Q: What does OFR2 give for a Re_Pt center (site 1 of 2) in Ni3Ti-type TiPt3 (substitution level 1/24) (remark: doubtful: the average over energy may be far from the value at the Fermi level itself, and can even change the other way)?
A: The density of states within about 0.4 eV of the Fermi level is 0.503 states/eV per atom.

Q: What does r2SCAN+SOC give for HfZn3Ga3 [R-3m]?
A: The density of states within about 0.4 eV of the Fermi level is 0.259 states/eV per atom.

Q: What does PBEsol give for a B_C center (site 2 of 2) in Ta4AuC3 [P63/mmc] (B doping level: 16.7%)?
A: The density of states within about 0.4 eV of the Fermi level is 0.397 states/eV per atom.

Q: What does HSE03 give for UReB3 [P63/mmc]?
A: The density of states within about 0.4 eV of the Fermi level is 0.445 states/eV per atom.

Task: estimate the r2SCAN result for a neutral V_As center (site 1 of 2) in Sc4As2SeS [P2/m] (32 atoms/cell).
Answer: density of states within about 0.4 eV of the Fermi level 0.442 states/eV per atom

Q: What does r2SCAN give for PtAgF6 [P-31c]?
A: The density of states within about 0.4 eV of the Fermi level is 0.733 states/eV per atom.

Task: estimate the r2SCAN result for a neutral V_Co center in Ir2CoPt [R3m] (36 atoms/cell).
Answer: density of states within about 0.4 eV of the Fermi level 1.075 states/eV per atom, spin polarisation near the Fermi level -14.83 % and largest spin moment on one atom 2.068 μB

Task: estimate the AM05 result for PtZn3 [C2/m].
Answer: density of states within about 0.4 eV of the Fermi level 0.280 states/eV per atom